At the a mean-field microkinetic model on r2SCAN+rVV10//rev-vdW-DF2 (worse than guessing on published processes) level, AB-type thermal Ru ALD on Ru(0001) (A = Ru(dmpd)(EtCp), B = H₂) (doses: 10 Pa for 2 s then 100 Pa for 10 s, with 5 s purges, dmpd: 2,4-dimethylpentadienyl) (remark: this model missed its lab check; the model has no sink for the precursor's carbon, so any that stays limits growth; self-limited growth, with solid C favoured) shows a net growth per cycle (GPC) of Ru at 300 °C of 0.49 atoms/nm² and a net growth per cycle (GPC) of Ru at 400 °C of 0.69 atoms/nm².